Simulation summary

amorphous indium-zinc oxide (1:1 In:Zn), In atom (bonded to 5 O at 2.04 to 2.32 Å), quenched structure 1, no defects by r²SCAN (remark: such values missed their lab check, which had only other elements; a learned potential made the glass) -> C_Q(¹¹⁵In) -210 MHz, asymmetry parameter η of the electric field gradient tensor 0.67
amorphous indium-zinc oxide (2:1 In:Zn), In atom (bonded to 4 O; 3.65 Å from the defect) at interstitial H (charge -1; as H on metal; nearest metals In at 1.8 Å, In at 1.9 Å, Zn at 2.9 Å, In at 3.0 Å and Zn at 3.4 Å) by HSE06 on r2SCAN geometries (remark: such values missed their lab check, which had only other elements; a learned potential made the glass; usually not the lowest form at this charge) -> C_Q(¹¹⁵In) -215 MHz